Within r2SCAN, the (111) surface of VFe (Pm-3m) (ending in half a plane of V over Fe) is found to have a mean in-plane tensile surface stress of 0.7 N/m. Within r2SCAN, the Cu2 Ga5 Sr1(103) surface (Immm) (Cu-terminated, with 2 Ga beneath) is found to have a mean in-plane tensile surface stress of 1.3 N/m.